- ordered Cd$_{0.2}$Hg$_{0.8}$Se$_{0.4}$Te$_{0.6}$ (space group R3m): MACE-MPA-0 (machine-learned potential) enthalpy of formation -0.3 eV per atom
- HgSnS(010) surface (space group P2$_{1}$/m), 11.9 Å film: PBEsol+D3(BJ) ionization energy 4.2 eV
- LiSr$_{4}$Fe$_{3}$O$_{12}$ (space group Im$\bar{3}$m): r²SCAN+rVV10 DOS near E$_{F}$ (about ±0.4 eV) 0.317 states/eV per atom, largest atomic spin magnetic moment 2.575 Bohr magnetons
- Li$_{3}$LaAs$_{2}$(10$\bar{1}$0) surface (space group P$\bar{3}$m1), 14.9 Å film: PBEsol CBM depth below vacuum 3.6 eV